Simulation summary

With PBEsol+DMFT, we obtain for C6H12N2PdS4 in P-1 a theoretical band gap of 2.42 eV.
Calculations on LuRhH6 in #166 with TPSS yield a cell volume per atom of 7.4 Å^3/atom.
With r2SCAN+rVV10, we obtain for ordered GeS0.5Se0.5 in #31 (-0.8% biaxial strain in the (010) plane) a hole effective mass m_h* harmonically averaged over directions of 0.322 m₀.
With r2SCAN+SOC, we obtain for La2PdAs2 in P63/mmc a DOS within ~0.2 eV of E_F of 0.173 states/eV per atom.
Calculations on Pd7Pb in Fm-3m (on the lattice of Ag7Pb) with r2SCAN yield an avg. NN distance r_NN of 2.973 Å and an average of the 12 shortest interatomic distances from the Pd site of 2.973 Å.
With r2SCAN, we obtain for LaPt2Zn2 in I4/mmm a B_0 of 116 GPa.
Calculations on Cu5Al4 in #139 with r2SCAN yield an E_f of -0.16 eV/atom.
With r2SCAN, we obtain for K4TlInCl6 in #12 (+1% biaxial strain in the (010) plane) a theoretical band gap of 3.75 eV.
Calculations on ZrTiTa2N4 in Pmm2 (+1% biaxial strain in the (001) plane) with LDA yield a DOS within ~0.2 eV of E_F of 0.357 states/eV per atom.
With r2SCAN, we obtain for elemental nitrogen in #71 (at 1.5 GPa) (remark: doubtful) a hole effective mass m_h* harmonically averaged over directions of 4.199 m₀.
With rev-vdW-DF2, we obtain for AsS3F in Pc (remark: doubtful: it relaxed to a cell whose proportions differ from the given one's by over 8%) a hole effective mass m_h* harmonically averaged over directions of 0.270 m₀.
Calculations on In5Al2N3As4 in #160 with HSE06 yield a theoretical band gap of 0.00 eV.
With PET-OMAD-S (machine-learned potential), we obtain for InGa3Al3Sb7 in R3m an E_f of -0.11 eV/atom.
With PET-OMAD-S+D3(BJ) (machine-learned potential), we obtain for In3PAsSb in #156 an E_f of -0.05 eV/atom.
Calculations on YScAu2Cd2 in P4/mmm with SevenNet-0 (machine-learned potential) yield a cell volume per atom of 21.6 Å^3/atom.
Calculations on β-krypton(II) fluoride with r2SCAN+rVV10 yield a cell volume per atom of 19.2 Å^3/atom.
With PBEsol, we obtain for NbMoSiC3 in #156 (P3m1 order with 21% unlike pairs) a theoretical band gap of 0.00 eV.
Calculations on cadmium metavanadate in #38 (on the lattice of ZnV2O6) with OFR2 yield a theoretical band gap of 1.69 eV.
Calculations on K2Li2TiSe4 in #21 with B3PW91 yield a strong optical absorption onset E_onset at 10 μm⁻¹ of 3.776 eV, an optical reflectance for 589 nm light of 13.46 %, an optical constant n at 589 nm of 2.159, an extinction coefficient at 589 nm of 0.000, an optical constant n at 193 nm of 1.932 and an extinction coefficient at 193 nm of 0.651.
Calculations on C5H5ClIAs in #11 with rVV10 yield a cell volume per atom of 16.2 Å^3/atom.
Calculations on CsMoSO6 in #149 with LDA yield a total magnetic moment per atom of 0.02 μ_B/atom.
With HSE06, we obtain for V2PdNi3 in #123 a second-order elastic constant C33 of 309.1 GPa, a second-order elastic constant C44 of 98.92 GPa, a polycrystalline Poisson's ratio ν (Hill average) of 0.357, a polycrystalline longitudinal elastic wave velocity v_l of 5.839 km s⁻¹, a transverse acoustic velocity v_T in polycrystalline form of 2.753 km s⁻¹ and an elastic Debye temperature θ_D of 403.6 K.
Calculations on InTe3 in #63 with rev-vdW-DF2 yield a mass density of 6.578 g/cc, an avg. NN distance r_NN of 3.057 Å, a lattice parameter along the a axis of 4.250 Å, a lattice constant b of 28.20 Å, a c lattice constant of 4.192 Å and an average of the 9 shortest interatomic distances from the In site of 3.442 Å.
Calculations on Ba2AuCuAs2 in #187 with PET-OMat-S (machine-learned potential) yield a cell volume per atom of 27.2 Å^3/atom.